formula & space group & method & ΔH$_f$ [eV per atom] \\
\hline
C1 In2 O1 & I$\bar{4}$2d & DFT (r2SCAN) & -0.32 \\